GGA-PBEsol gives the (100) surface plane of Zr4NiGe (I422) (d_slab = 6.5 Å) a surface formation energy of 2.19 J/m^2.

GGA-PBEsol gives the (100) surface plane of In2Ga3As3Sb2 (Imm2) (d_slab = 4.2 Å) a surface formation energy of 0.44 J/m^2.

DFT-LDA gives the (010) surface plane of Ag2Te2Se (C2/m) (d_slab = 8.2 Å) (remark: doubtful: it includes the strain energy of another functional's geometry) a surface formation energy of 0.58 J/m^2.

HSE06 hybrid DFT predicts that the (11-20) surface plane of Nb2CN (P-6m2) (d_slab = 7.5 Å) (remark: doubtful: it includes the strain energy of another functional's geometry) has a surface formation energy of 3.15 J/m^2.